Simulation summary

We ran r²SCAN on the AlTi₂O₅(110) surface [No. 63] and found that its IP is 3.9 eV.

When Sc10In3Te3 [P-62m] is calculated with PBEsol, the shear elastic modulus is 45 GPa and the Young modulus is 113 GPa.